Calculated properties

Within PBEsol, a neutral O vacancy (site 3 of 4) in MgCrP2O7 (C2) (33-atom cell) is found to have a net spin moment of the cell of 12 μB and a largest spin moment on one atom of 3.272 μB.
The (001) surface of Y2PbTe4 (C2/m) (20.4 Å film) was studied in r²SCAN, where its electron affinity equals 5.0 eV.
A (110) slab of monoclinic Cu2HfS3 (C2/m) (10.8 Å film) was studied in PBEsol, where its surface energy equals 0.6 J/m².
The (100) surface of BaMgAsF (P4/nmm) (8.7 Å film) was studied in HSE06, where its theoretical band gap equals 1.9 eV.
Zn replacing Ag (Zn_Ag) in hexagonal Co2AgAl (P-6m2) (1 in 9) was studied in r²SCAN (remark: doubtful), where its spin polarisation near the Fermi level equals -38.36 %, its net spin moment of the cell equals 24.73 μB and its largest spin moment on one atom equals 1.508 μB.
A neutral Ti-on-Te antisite (Ti_Te) in rhombohedral Na2TiTeO6 (R-3) (40-atom cell) was studied in DD-RSH-CAM, where its theoretical widest gap near the Fermi level equals 2.450 eV, its theoretical gap between filled and empty levels equals 1.548 eV and its largest spin moment on one atom equals 0.303 μB.
Within PBEsol, Lu replacing La (Lu_La) in tetragonal LaGa2Al2 (I4/mmm) (1 in 9) is found to have a density of states within about 0.4 eV of the Fermi level of 0.436 states/eV per atom.
Within PBEsol, orthorhombic V3W2Mo3 (Immm) is found to have a formation energy of -0.1 eV per atom.
As substituting for Ge (site 4 of 5) in SnGe5 (P63mc) (1 in 40) was studied in LDA (remark: doubtful: it includes the strain energy of another functional's geometry), where its substitution energy equals 0.4 eV.
Within N12, Y replacing Pt (Y_Pt) (site 2 of 3) in tetragonal Pt3Al (P4/mbm) (1 in 24) is found to have a substitution energy of -1.2 eV.
Within HSE06+BSE, M'-type LuTaO4 (remark: doubtful) is found to have a binding energy of the lowest direct exciton of 1.081 eV, an energy of the lowest bright exciton of 5.204 eV and a refractive index at 589 nm with excitons of 2.196.
The (10-10) surface of Y2Zn6Ge3 (P-62m) (6.5 Å film) was studied in r2SCAN+rVV10, where its work function equals 3.8 eV.
Within PET-MAD-S 1.6 (machine-learned potential), orthorhombic La2GaSi5 (Amm2) is found to have a volume of 20 Å³ per atom.
Cr replacing vanadium (Cr_V) in tetragonal Ta2VSi2 (P4/mbm) (1 in 6) was studied in r²SCAN (remark: doubtful), where its spin polarisation near the Fermi level equals 21.38 % and its largest spin moment on one atom equals 2.869 μB.
The (11-20) surface of NiCu2Al (R3m) (6.5 Å film) was studied in PET-OMat-S (machine-learned potential), where its surface energy equals 1.5 J/m².
A (11-20) slab of rhombohedral Cd3Hg2STe4 (R3m) (9.0 Å film) was studied in r²SCAN, where its theoretical smallest direct gap equals 1.438 eV.
tetragonal Ta4Ru2NiPdSn4 (I-4) was studied in r2SCAN+rVV10, where its volume equals 19 Å³ per atom.
Within r²SCAN, a neutral W-on-Y antisite (W_Y) in monoclinic LiYW2O8 (P2/c) (48-atom cell) is found to have a mean outward shift of the defect site's first shell of neighbours of -0.170 Å and a largest shift of a host atom of 0.258 Å.
Cu replacing Ni (Cu_Ni) (site 4 of 4) in monoclinic TiMoNi4Si9 (Cm) (1 in 12) was studied in r²SCAN, where its substitution energy equals 1.9 eV.
As replacing P (As_P) in hexagonal Cu3P (1 in 6) was studied in r²SCAN, where its density of states within about 0.4 eV of the Fermi level equals 0.138 states/eV per atom.
Pb replacing In (Pb_In) (site 1 of 2) in tetragonal Cu15In4 (P4/mmm) (25% Pb) was studied in r²SCAN, where its density of states within about 0.4 eV of the Fermi level equals 0.306 states/eV per atom.
Within SOGGA, Au substituting for Ir in IrCoPt (I4mm) (1 in 18) (remark: doubtful: it includes the strain energy of another functional's geometry) is found to have a substitution energy of 0.6 eV.
Within HSE06, Sc3SeS2 (Immm) is found to have a density of states within about 0.4 eV of the Fermi level of 0.440 states/eV per atom.
A neutral C vacancy (next to 6 Zr) in HfZrCTe (P-3m1) (32-atom cell) was studied in HSE06, where its density of states within about 0.4 eV of the Fermi level equals 0.301 states/eV per atom.